Simulation summary

RPBE//rev-vdW-DF2 gives Ru(tmm)(CO)3 adsorbed on Ru(10-15) precovered with 11.8 H per nm² (1.69 nm² cell, tmm: trimethylenemethane) (remark: the same calculation in rev-vdW-DF2 missed its lab check on clean surfaces; a ligand is bound by another atom than usual; it may split as it lands) a change in adsorption energy from the clean surface (positive if weaker) of 1.87 eV.
rev-vdW-DF2 gives Co(CH3CH(CH2)NC(CH3)NCH(CH3)CH3) adsorbed on Co/Si-terminated CoSi(100) precovered with 15.4 Si per nm² (surface cell area 1.56 nm²) (remark: this method missed its lab check on clean surfaces; the surface itself rearranges; the layer rearranges into a higher form than its reference, and a lower one may exist; the layer is metastable; it binds differently on the clean surface) a change in adsorption energy from the clean surface (positive if weaker) of -1.07 eV.
optB88-vdW//rev-vdW-DF2 gives Mo(CO)₆ on Si-terminated tetragonal MoSi₂(112) with 4.8 preadsorbed H atoms per nm² (1.65 nm² surface supercell) (remark: the same calculation in rev-vdW-DF2 missed its lab check on clean surfaces; an adsorbed state may be short-lived; it binds differently on the clean surface) a change in adsorption energy from the clean surface (positive if weaker) of 0.02 eV.
r²SCAN+rVV10//rev-vdW-DF2 predicts that NbCl5 adsorbed on Si-terminated NbSi2(10-12) precovered with 9.8 H per nm² (1.53 nm² cell) (remark: the same calculation in rev-vdW-DF2 missed its lab check on clean surfaces; the surface itself rearranges; the layer rearranges into a higher form than its reference, and a lower one may exist; it may split as it lands) has a change in adsorption energy from the clean surface (positive if weaker) of 1.28 eV.
RPBE//rev-vdW-DF2 gives CH$_{3}$ on the (110) surface of molybdenum precovered with 2.9 (CH$_{3}$)$_{3}$CN species per nm² (surface cell area 1.75 nm²) (remark: the same calculation in rev-vdW-DF2 missed its lab check on clean surfaces; the clean surface's cell may differ in width) a change in adsorption energy from the clean surface (positive if weaker) of 0.36 eV.
rev-vdW-DF2 gives adsorbed WF$_{6}$ on tetragonal WSi$_{2}$(112) (Si termination, Si precoverage 14.5 nm⁻²) (surface cell area 1.24 nm²) (remark: this method missed its lab check on clean surfaces; an adsorbed state may be short-lived; the search may have missed a lower arrangement of the layer; it binds differently on the clean surface) a change in adsorption energy from the clean surface (positive if weaker) of 0.54 eV.
optB88-vdW//rev-vdW-DF2 gives atomic N adsorbed on Rh(111) precovered with 1.3 hfac per nm² (1.57 nm² cell, hfac: hexafluoroacetylacetonate) (remark: the same calculation in rev-vdW-DF2 missed its lab check on clean surfaces; the clean surface's cell may differ in width) a change in adsorption energy from the clean surface (positive if weaker) of 0.03 eV.
rev-vdW-DF2 gives MoOCl$_{4}$ on Si-precovered (8.9 nm⁻²), Si-terminated Mo$_{3}$Si(110) (surface cell area 1.35 nm²) (remark: this method missed its lab check on clean surfaces; an adsorbed state may be short-lived; it may split as it lands; it binds differently on the clean surface) a change in adsorption energy from the clean surface (positive if weaker) of 1.49 eV.
RPBE//rev-vdW-DF2 gives atomic O adsorbed on Ir(211) precovered with 5.5 O per nm² (1.82 nm² cell) (remark: the same calculation in rev-vdW-DF2 missed its lab check on clean surfaces; the search may have missed a lower arrangement of the layer; the clean surface's cell may differ in width) a change in adsorption energy from the clean surface (positive if weaker) of 1.03 eV.
RPBE//rev-vdW-DF2 gives SiH4 adsorbed on Si-terminated IrSi(011) (axes b < a < c) precovered with 2.5 CH2CHCH2 per nm² (surface cell area 1.57 nm²) (remark: the same calculation in rev-vdW-DF2 missed its lab check on clean surfaces; an adsorbed state may be short-lived) a change in adsorption energy from the clean surface (positive if weaker) of 0.02 eV.
optB88-vdW//rev-vdW-DF2 gives SiH3N(CH3)2 adsorbed on Si-terminated TaSi2(10-12) precovered with 7.9 Br per nm² (1.53 nm² cell) (remark: the same calculation in rev-vdW-DF2 missed its lab check on clean surfaces; the surface itself rearranges; an adsorbed state may be short-lived; it may split as it lands; the layer has a lower arrangement that the search missed; may include a further rebuilding of the surface; it binds differently on the clean surface) a change in adsorption energy from the clean surface (positive if weaker) of 0.94 eV.
r²SCAN+rVV10//rev-vdW-DF2 predicts that Al(CH$_{3}$)$_{3}$ on iPr-dad-precovered Al/Ni-terminated NiAl(110) (1.2 iPr-dad/nm²) (1.64 nm² cell, iPr-dad: 1,4-diisopropyl-1,4-diazabutadiene) (remark: the same calculation in rev-vdW-DF2 missed its lab check on clean surfaces; the clean surface's cell may differ in width) has a change in adsorption energy from the clean surface (positive if weaker) of -0.07 eV.
r²SCAN+rVV10//rev-vdW-DF2 predicts that SiH3N(CH3)2 adsorbed on Si-terminated CoSi2(111) precovered with 6.3 CH2CHCH2 per nm² (1.12 nm² cell) (remark: the same calculation in rev-vdW-DF2 missed its lab check on clean surfaces; the surface itself rearranges; the search may have missed a lower arrangement of the layer; it binds differently on the clean surface) has a change in adsorption energy from the clean surface (positive if weaker) of 0.74 eV.
rev-vdW-DF2 gives SiH2Cl2 adsorbed on Ru/Si-terminated CsCl-type RuSi(110) precovered with 12.3 O per nm² (0.97 nm² cell) (remark: this method missed its lab check on clean surfaces; the surface itself rearranges; it may split as it lands; an adsorbed state may be short-lived; the layer has a lower arrangement that the search missed; the search may have missed a lower arrangement of the layer; may include a further rebuilding of the surface; it binds differently on the clean surface) a change in adsorption energy from the clean surface (positive if weaker) of 1.28 eV.
optB88-vdW//rev-vdW-DF2 gives TaBr5 adsorbed on Al-terminated Al3Ta(110) precovered with 3.6 CH3CH(CH2)CH3 per nm² (1.4 nm² cell) (remark: the same calculation in rev-vdW-DF2 missed its lab check on clean surfaces; it binds differently on the clean surface) a change in adsorption energy from the clean surface (positive if weaker) of 1.65 eV.
rev-vdW-DF2 predicts that RhCl3 adsorbed on Si-terminated MnP-type RhSi(011) (axes b < a < c) precovered with 8.2 I per nm² (1.58 nm² cell) (remark: this method missed its lab check on clean surfaces; the layer rearranges into a higher form than its reference, and a lower one may exist; an adsorbed state may be short-lived; it may split as it lands) has a change in adsorption energy from the clean surface (positive if weaker) of 2.01 eV.
r²SCAN+rVV10//rev-vdW-DF2 gives SiI3 adsorbed on Ni-terminated δ-Ni2Si(100) (axes b < a < c) precovered with 13.4 Si per nm² (1.05 nm² cell) (remark: the same calculation in rev-vdW-DF2 missed its lab check on clean surfaces; the surface itself rearranges; an adsorbed state may be short-lived) a change in adsorption energy from the clean surface (positive if weaker) of 1.27 eV.
r²SCAN+rVV10//rev-vdW-DF2 gives Al(CH$_{3}$)$_{2}$ on aluminum-terminated RuAl(100) with a pre-existing acetylacetonate (acac) coverage of 2.5 per nm² (1.61 nm² cell, acac: acetylacetonate) (remark: the same calculation in rev-vdW-DF2 missed its lab check on clean surfaces; the clean surface's cell may differ in width) a change in adsorption energy from the clean surface (positive if weaker) of -0.37 eV.
r²SCAN+rVV10//rev-vdW-DF2 gives adsorbed SiH$_{2}$CH$_{3}$ on the mixed Ni/Si-terminated (111) surface of NiSi with an ethylcyclopentadienyl (EtCp) precoverage of 1.9 per nm² (surface cell area 1.54 nm²) (remark: the same calculation in rev-vdW-DF2 missed its lab check on clean surfaces; the clean surface's cell may differ in width) a change in adsorption energy from the clean surface (positive if weaker) of 0.06 eV.